Within r²SCAN, Mg₂Pt₂Zn₃ (C2/m) is found to have a states at the Fermi level of 0.22 per eV per atom.
Cu₅Au₂Al₂ (C2/m) was studied in r²SCAN, where its states at the Fermi level equals 0.28 per eV per atom.
Within r²SCAN, Mg₃HfRh₄ (R3̄m) is found to have a states at the Fermi level of 0.39 per eV per atom.
Mn₂NiCuN (P4/mmm) was studied in r²SCAN, where its states at the Fermi level equals 0.35 per eV per atom.
Within r²SCAN, CaCr₂Al₉ (P6/mmm) is found to have a states at the Fermi level of 0.32 per eV per atom.
Sm₂Mn₁₂P₇ (P6̄) was studied in r²SCAN, where its states at the Fermi level equals 0.51 per eV per atom.
Within r2SCAN+rVV10, GaNb₂Te₄ (C2/m) is found to have a states at the Fermi level of 0.37 per eV per atom.
Within r²SCAN, ErS₂ (P4/nmm) is found to have a states at the Fermi level of 0.12 per eV per atom.